| Compound | Symmetry | Case | experimental value | Theory | Remark | Result |
|---|---|---|---|---|---|---|
| Bi2GaO4F | C2/m | - | - | r²SCAN | - | effective mass of electrons 0.47 mₑ |
| Ag2TiCrS4 | P2/m, monoclinic | fixed Na2TiCrS4 cell | - | HSE06 | - | largest local magnetic moment (spin contribution) 3.061 μ_B |
| ScZrO | P4/nmm | - | - | HSE06 | without LO-TO splitting | ω_max(Γ) 422 1/cm |
| scheelite-type ScVO4 | - | -2% (110) biaxial strain | unstrained ScVO4 (I41/amd): density 3600 kg/m³ | r²SCAN | - | lattice constant c 10.41 Å; density 4.320 g/cm3; mean nearest-neighbour (NN) spacing 1.802 Å; distance from vanadium to the closest atom in its first coordination shell 1.709 Å; longest V–neighbour distance in the first coordination sphere 1.749 Å; perpendicular strain ε_⊥ along the (110) normal 2.450 % |
| Cu3WAs2 | P-4m2, tetragonal | fixed CrCu3As2 cell | - | r²SCAN | - | min. optical phonon freq. at Γ (imag. as negative) 65.12 1/cm |
| TiNbGe | I4/mmm, tetragonal | - | - | WC | - | electronic density of states near the Fermi level (within about 0.2 eV) 0.558 states/eV per atom |
| TaNiSi | F-43m | at 10 GPa | - | HSE12s | without LO-TO splitting | ω_max(Γ) 341 1/cm |
| Pb5ZnS6 | P-3m1, trigonal | - | - | r²SCAN | - | harmonic mean of the directional hole effective masses 0.176 mₑ |